Computed values

Calculations on Rb2LiCrI6 (P-3m1) (-0.75% biaxial strain in the (0001) plane) with DFT (PBEsol) yield a lattice parameter a of 7.821 angstrom, a lattice parameter c of 6.886 angstrom, a mass per unit volume of 4.513 g/cc, a mean nearest-neighbour (NN) spacing of 2.950 angstrom, a shortest Li–X distance (X in the first shell) of 2.887 angstrom and a distance from lithium to the furthest atom in its first coordination sphere of 2.887 angstrom.
With r2SCAN meta-GGA, we obtain for Co3FeNi2 (P3m1) a magnetic moment per atom of 1.6 Bohr magnetons per atom.
With HSE06 hybrid DFT, we obtain for NdCuGa3 (I4mm) a magnetic moment per atom of 0.6 Bohr magnetons per atom.
Calculations on Y3PtLi2 (P-3m1) (on the lattice of Y3PtZn2) with vdW-DF yield a density of states N(E) averaged over approximately E_F ± 0.2 eV of 0.656 states/eV per atom.